{"formula": "monoclinic CdHg5STe5", "sg": "Cm, monoclinic", "case": "neutral H at an interstitial site, 36-atom cell, from the pure elements", "xc": "r2SCAN+SOC", "remark": "doubtful: it includes the strain energy of another functional's geometry", "formation energy [eV]": 0.63}
{"formula": "tetragonal Ca2Pd3AuGa4", "sg": "P-4m2, tetragonal", "case": "neutral Pd monovacancy (4-fold site), 30-atom cell, from the pure elements", "xc": "DFT (PBEsol)", "formation energy [eV]": 1.48}
{"formula": "tetragonal Ag12CuIn3", "sg": "P4/mmm, tetragonal", "case": "neutral Ag monovacancy (site 1 of 5), 32-atom cell, from the pure elements", "xc": "hybrid DFT (HSE06)", "remark": "doubtful: it includes the strain energy of another functional's geometry", "formation energy [eV]": 0.62}
{"formula": "tetragonal Ni8Al", "sg": "I4/mmm, tetragonal", "case": "neutral Ni monovacancy (next to 2 Al and 10 Ni), 27-atom cell, Ni-rich", "xc": "DFT (PBEsol)", "formation energy [eV]": 1.65}
{"formula": "monoclinic La6AsP2Se3", "sg": "C2/m, monoclinic", "case": "neutral He at an interstitial site, 36-atom cell, from the pure elements", "xc": "BEEF-vdW", "remark": "doubtful: it includes the strain energy of another functional's geometry", "formation energy [eV]": 1.32}
{"formula": "rhombohedral HfZrGe2", "sg": "R-3m, rhombohedral", "case": "neutral antisite Zr on the Hf sublattice, 28-atom cell, from the pure elements", "xc": "DFT-LDA", "remark": "doubtful: it includes the strain energy of another functional's geometry", "formation energy [eV]": -0.38}
{"formula": "monoclinic Cd2SnZn2Te5", "sg": "Cm, monoclinic", "case": "neutral Te monovacancy (next to 2 Zn), 30-atom cell, from the pure elements", "xc": "MACE-MPA-0+D3(BJ) (machine-learned potential)", "formation energy [eV]": 0.70}
{"formula": "monoclinic Hg7SeTe6", "sg": "Cm, monoclinic", "case": "neutral antisite Hg on the Te sublattice (site 4 of 6), 42-atom cell, from the pure elements", "xc": "r2SCAN+D4", "remark": "doubtful: it includes the strain energy of another functional's geometry", "formation energy [eV]": 1.74}